Computed values

Within OFR2, tetragonal La$_{5}$YAu$_{4}$Ag$_{2}$ [I4mm, no. 107] (remark: doubtful: it includes the strain energy of another functional's geometry) is found to have an E$_{f}$ of -0.62 eV atom⁻¹.
TiSeTe [F-43m] was studied in r2SCAN, where its Poisson's ratio from the Hill-averaged bulk and shear moduli equals 0.291, its isotropic aggregate V$_{P}$ equals 3.435 km s⁻¹, its transverse elastic wave velocity in the polycrystal equals 1.864 km s⁻¹ and its θ$_{D}$^el equals 209.4 K.